Simulation summary

Q: What does PBEsol give for cotunnite-type calcium fluoride (001) (10.4 Å thick film)?
A: The average nearest-neighbor distance ⟨dNN⟩ is 2.252 angstrom, the vertical distance between the film's topmost and bottommost nuclei is 9.354 angstrom and the smallest interatomic separation is 2.207 angstrom.

Q: What does PBEsol give for BiFeI (100) (Pmn2₁) (5.6 Å thick film)?
A: The average nearest-neighbor distance ⟨dNN⟩ is 2.516 angstrom, the vertical distance between the film's topmost and bottommost nuclei is 3.834 angstrom and the smallest interatomic separation is 2.431 angstrom.

Q: What does PBE give for the (100) surface of orthorhombic ZnGeN2 (Pna21) (5.5 Å film)?
A: The average nearest-neighbor distance ⟨dNN⟩ is 1.818 angstrom, the vertical distance between the film's topmost and bottommost nuclei is 3.914 angstrom and the smallest interatomic separation is 1.777 angstrom.

Q: What does PBE give for CoCs₃F₆ (110) (Fm3̄m) (6.8 Å thick film) (remark: not the ground state; doubtful: the cells may differ in a second way, such as a distortion that only some of them made, so their differences needn't come from the stated change)?
A: The average nearest-neighbor distance ⟨dNN⟩ is 2.234 angstrom and the smallest interatomic separation is 1.882 angstrom.

Task: estimate the PBEsol result for eta-Sn₄Au (001) (Ccce) (9.8 Å thick film).
Answer: average nearest-neighbor distance ⟨dNN⟩ 2.774 angstrom, vertical distance between the film's topmost and bottommost nuclei 8.722 angstrom and smallest interatomic separation 2.722 angstrom

Q: What does r2SCAN give for ruthenium disulfide (001) (Pnnm) (19.8 Å thick film)?
A: The average nearest-neighbor distance ⟨dNN⟩ is 2.247 angstrom, the vertical distance between the film's topmost and bottommost nuclei is 17.98 angstrom and the smallest interatomic separation is 2.152 angstrom.

Task: estimate the PBEsol result for orthorhombic nickel germanide (010) (Pnma) (6.9 Å thick film).
Answer: average nearest-neighbor distance ⟨dNN⟩ 2.317 angstrom, vertical distance between the film's topmost and bottommost nuclei 5.153 angstrom and smallest interatomic separation 2.304 angstrom

Task: estimate the PBEsol result for cerium nickel borocarbide (100) (I4/mmm) (3.6 Å thick film).
Answer: average nearest-neighbor distance ⟨dNN⟩ 1.808 angstrom, vertical distance between the film's topmost and bottommost nuclei 1.906 angstrom and smallest interatomic separation 1.478 angstrom